Simulation summary

Calculations on Sr2HfTiO6 (Fm-3m) (+1.6% biaxial strain in the (111) plane) with PBE yield a conduction-band effective mass of 0.65 mₑ.
Calculations on ScInN2 (P4/mmm) with PBEsol yield a conduction-band effective mass of 0.12 mₑ.
With AM05, we obtain for LaMgO₄Y (I4mm, #107) a conduction-band effective mass of 0.53 mₑ.
With LDA, we obtain for LiCa2LaTi4O12 (I4/mmm) (remark: doubtful) a conduction-band effective mass of 0.54 mₑ.
Calculations on GeO₄Si (P6₃, #173) (at 12 GPa) with PBE yield a conduction-band effective mass of 0.52 mₑ.
With LDA, we obtain for cubic perovskite lead metastannate a conduction-band effective mass of 0.26 mₑ.
Calculations on AlB₃N₃P (Cm, #8) with PBE+D3(BJ) yield a conduction-band effective mass of 0.59 mₑ.
With LDA, we obtain for Sn4S7Se (Cm) (-1% uniaxial strain along [001]) a conduction-band effective mass of 0.31 mₑ.
Calculations on S₃Se₅Sn₄ (Cm, #8) (-1% biaxial strain in the (010) plane) with LAK yield a conduction-band effective mass of 0.36 mₑ.
Calculations on orthorhombic MgSiN2 (Pna21) (+3% biaxial strain in the (010) plane) with LDA yield a conduction-band effective mass of 0.36 mₑ.
With r2SCAN, we obtain for CFKO₃Sr (P6̄m2, #187) (-0.75% uniaxial strain along [0001]) a conduction-band effective mass of 0.61 mₑ.
With PBE, we obtain for Mg₃Te₄Zn (P4̄3m, #215) (+2% biaxial strain in the (111) plane, other dimensions held) a conduction-band effective mass of 0.15 mₑ.
With PBEsol, we obtain for InGaZnO4 (R3m) a conduction-band effective mass of 0.19 mₑ. In experiments on InGaZnO4 (amorphous), the electron mass is 0.34 m_e.
Calculations on InN₅Sc₂Y₂ (R3m, #160) with PBEsol yield a conduction-band effective mass of 0.34 mₑ.
With r2SCAN, we obtain for Mg₃STe₅Zn₃ (P3m1, #156) a conduction-band effective mass of 0.16 mₑ.
With PBE+D3+SOC, we obtain for matlockite-type SrFBr (P4/nmm) (+1.8% shear strain between [001] and [110]) a conduction-band effective mass of 0.52 mₑ.
Calculations on 2H-WSe2 (P63/mmc) (+1% biaxial strain in the (0001) plane) with PBE+D3(BJ) yield a conduction-band effective mass of 0.48 mₑ.
With PBE, we obtain for Au₂CuIS₃Te (Cm, #8) a conduction-band effective mass of 0.56 mₑ.
Calculations on pyrophanite (MnTiO3) (R-3) (-1% uniaxial strain along [0001]) with SCAN (remark: doubtful) yield a conduction-band effective mass of 2.71 mₑ.
With PBEsol, we obtain for HgMgSnSe2S2 (C2) a conduction-band effective mass of 0.18 mₑ.
With r2SCAN, we obtain for LaLuO3 (Pnma) (remark: doubtful) a conduction-band effective mass of 2.28 mₑ.
With vdW-DF, we obtain for Al₃O₆Sc (Cm, #8) (remark: doubtful) a conduction-band effective mass of 1.84 mₑ.
Calculations on AlAs₃Ga₃Sb (Cm, #8) (+0.8% uniaxial strain along [001]) with PBEsol (remark: doubtful: the gap is so narrow that the bands may be inverted) yield a conduction-band effective mass of 0.04 mₑ.
Calculations on IMg₂Sb (R3m, #160) with PBE+D3(BJ) yield a conduction-band effective mass of 0.17 mₑ.
Calculations on MgMnS₂ (R3m, #160) with LDA (remark: not the ground state) yield a conduction-band effective mass of 2.33 mₑ.
With PBEsol, we obtain for CaCl2 (P42/mnm) (at 1.5 GPa) a conduction-band effective mass of 0.88 mₑ.
Calculations on Ge2Si (Imma) (+1.5% shear strain between [001] and [100]) with PBEsol yield a conduction-band effective mass of 0.19 mₑ.
With PBE, we obtain for AlInN₄Sc₂ (R3m, #160) (R3m order with 30% unlike pairs) a conduction-band effective mass of 0.55 mₑ.
With r2SCAN, we obtain for O₆Si₂Sn (C222, #21) (on the lattice of GeSi2O6) a conduction-band effective mass of 0.62 mₑ.
With PBE, we obtain for CuAu-ordered AsGa₂P (+0.8% biaxial strain in the (001) plane) a conduction-band effective mass of 0.05 mₑ.
With PBEsol, we obtain for Pb₂Se₆SnZr (Cm, #8) a conduction-band effective mass of 0.50 mₑ.
With PBEsol, we obtain for monoclinic potassium chlorostannate a conduction-band effective mass of 0.74 mₑ.